DFT results

La6AlSe5 in C2/m | r2SCAN+rVV10 | occupation n_5d per La atom 2.1 | La 5d-band center vs. EF (occupied states) -2.83 eV | occupation n_4f per La atom 0.2 | La 4f-band center vs. EF (occupied states) -2.19 eV | occupation n_3p per Al atom 2.2 | Al 3p-band center vs. EF (occupied states) -0.84 eV
Ca8MgCu2 in C2/m | r2SCAN | bare Drude plasma energy 2.77 eV | minimum Drude plasma frequency over polarization directions 2.53 eV | lowest volume plasmon energy Ep 9.29 eV | plasmonic figure of merit −ε′/ε″ at 633 nm 1.6 | opaque-surface solar absorptance α_sol 27 % | visible transmittance T_vis at a film thickness of 10 nm 55 %
HfMoAl6 in P4/mmm | r2SCAN | C_abs/V of a small sphere in water (400–700 nm) 7.7 μm²/μm³ | C_abs/V of a small sphere in water (700–1350 nm) 2.7 μm²/μm³
monoclinic thulium nickelate | r2SCAN+U shifted to the HSE06 gap | long-wavelength index of refraction 3.19 | optical permittivity ε_opt 10.1 | refractive index n (λ = 589 nm) 2.58 | long-wavelength refractive-index anisotropy 0.176 | Δn at 589 nm 0.252 | direct optical absorption onset E_onset at 1 μm⁻¹ 1.39 eV
SrPd2GeSi in P4/nmm | r2SCAN (remark: metallic, and in good metals electrons carry most of the heat) | bulk modulus divided by modulus of rigidity 2.78 | longitudinal sound velocity vL 4.62 km s⁻¹ | transverse wave speed cT 2.28 km s⁻¹ | mean sound velocity vm 2.56 km s⁻¹ | T_Debye 285 K | minimal lattice thermal conductivity (k_min) 0.71 W m⁻¹ K⁻¹
C10H8N4O2 in P-1 | r2SCAN+rVV10 | shear modulus μ 5.8 GPa | Young's modulus of elasticity 15.0 GPa | negative ratio of transverse to axial strain 0.30 | ρ_calc 1.53 g/cm3 | bulk modulus of elasticity 11.2 GPa | universal anisotropy factor AU 3.3
TlAgF2 in Amm2 | HSE06 | calculated lowest direct bandgap 2.40 eV | calculated band gap with SOC 2.13 eV | calculated direct band gap with SOC 2.29 eV
Mg6ZnIn2 in P42/mnm | r2SCAN | mean net atomic charge of Mg from Bader analysis 1.16 e | mean net atomic charge of Zn from Bader analysis -1.56 e | mean net atomic charge of In from Bader analysis -2.69 e